Calculated properties

[ωB97X-D3(BJ)] gaseous CF3Cl⁻, doublet, much stretched, anion of: chlorotrifluoromethane: minimum interatomic separation between C and F = 1.352 angstrom, d(C–Cl) = 2.577 angstrom
[HSE06] missing O atom with H added, near the boundary of amorphous Al2O3 on amorphous InGaZn4O7, depth in a-Al2O3 = 0.1 Å, relative to interface 1 (remark: one site in one model; shallow levels aren't counted; the passivant doesn't stay bonded at the defect; a nearby site is lower; a lower state of another sort isn't counted; includes a wider rearrangement of the stack): stable charge state at the VBM of amorphous InGaZn4O7 = 3 e, charge state of lowest formation energy at the conduction band minimum of amorphous InGaZn4O7 = 1 e